Task: estimate the r2SCAN+rVV10 on rescaled rev-vdW-DF2 geometries result for Ta in place of one Si atom 0.6 Å below the Si-terminated hexagonal MoSi2(10-11) surface (remark: the same calculation in rev-vdW-DF2 missed its lab check on pure metals).
Answer: E<sub>sub</sub> (Ta replacing Si, solid Ta and Si as references) 1.00 eV and segregation energy E<sub>seg</sub> with respect to the same type of site at a depth of 4.5 Å (negative if this site is favoured) -0.77 eV

Q: What does r2SCAN-D4//ωB97X-D3(BJ) give for gaseous SiMe2(NH2) (name: amidodimethylsilicon) (remark: not checked against measurements)?
A: The vertical ionization energy is 6.84 eV, the adiabatic IP is 5.78 eV, the vertical EA is -0.03 eV, the adiabatic EA is 0.57 eV and the VDE (anion) is 1.31 eV.

Task: estimate the dielectric-dependent range-separated hybrid r2SCAN result for Zn on Sn's site in free-standing monolayer 1T-SnS2 (remark: a further charge may be stable).
Answer: ground-state charge for electron chemical potential at midgap 0.00 e, most positive stable charge state 2 e and lower limit of the stable charge-state range -2 e

Q: What does ωB97M-V//ωB97X-D3(BJ) give for the gas-phase silylation reaction ScBr<sub>3</sub> + SiH<sub>4</sub> → Sc(SiH<sub>3</sub>)Br<sub>2</sub> + HBr (remark: not checked against measurements)?
A: The H(products) − H(reactants) at 298 K is 221.0 kJ mol⁻¹, the ΔG of reaction at 100 °C and 1 bar is 210.6 kJ mol⁻¹, the ΔG of reaction at 200 °C and 1 bar is 207.8 kJ mol⁻¹, the ΔG of reaction at 300 °C and 1 bar is 204.9 kJ mol⁻¹ and the ΔG of reaction at 400 °C and 1 bar is 201.9 kJ mol⁻¹.